Simulation summary

According to DD-PBE0 on HSE06 geometries, a $\mathrm{Ni_{i}}$ center in wurtzite gallium mononitride (charge +2, spin 1, about C3v symmetry, nucleus: Ga with 4 N at 1.94 to 1.99 Å, 3.79 Å from the atom with the most spin, mean of 3 alike) (remark: the isotropic part lacks core polarization) has a ⁶⁹Ga isotropic hyperfine coupling of -0.31 MHz and an axial hyperfine coupling constant b of ⁶⁹Ga (with A∥ = a + 2b) of 0.78 MHz.
At the transition-state theory on optB88-vdW//r2SCAN+rVV10 level, the reaction [S]* + Mo(C6H6)2 → [S]Mo(C6H6)* + C6H6 at a full inhibitor layer of butanethiol (bound by BuSH → C4H9* + S* + ½ H2; 2.7 per nm²) on bare W(110) (1.48 nm² cell, gas at 10 Pa) (remark: not checked against measurements; an unconfirmed saddle; with estimated vibrations) shows a base-10 logarithm of the unimolecular rate constant from the adsorbed state in s⁻¹ at 250 °C of -7.9.